5-layer stack of BN in Ab Ca Ab Ca Ab stacking, registry given bottom first, anions in caps by optB86b-vdW (remark: not checked against measurements) => VBM relative to the vacuum level above -5.909 eV, conduction band minimum relative to the top vacuum level -1.556 eV
3R-stacked bilayer WS2 (AbA BcB), with -2% biaxial strain applied, stacking notation starts at the bottom, capitals mark anions by DFT (LDA) (remark: not checked against measurements) => VBM relative to the vacuum level above -5.716 eV, conduction band minimum relative to the top vacuum level -4.250 eV
a 5-layer stack of WSe2 in AbA CaC AcA BaB AbA stacking, sites lettered from the bottom, anions in capitals by rev-vdW-DF2 (remark: not checked against measurements) => VBM relative to the vacuum level above -5.044 eV, conduction band minimum relative to the top vacuum level -4.012 eV
a 7-layer stack of MoS2 in AbA BcB CaC AbA BcB CaC AbA stacking, sites lettered from the bottom, anions in capitals by rev-vdW-DF2 with spin-orbit coupling (remark: not checked against measurements) => absolute Γ-point VBM position (referenced to the vacuum above) -5.618 eV, contribution of layer 1 from the bottom to the valence band maximum 0.00 %, contribution of layer 2 from the bottom to the valence band maximum 0.00 %, contribution of layer 3 from the bottom to the valence band maximum 1 %, contribution of layer 4 from the bottom to the valence band maximum 7 %, contribution of layer 5 from the bottom to the valence band maximum 28 %
4-layer stack of H-MoTe2 in AbA BcB AbA BaB stacking, registry given bottom first, anions in caps by optB86b-vdW (remark: not checked against measurements) => VBM relative to the vacuum level above -4.937 eV, conduction band minimum relative to the top vacuum level -4.090 eV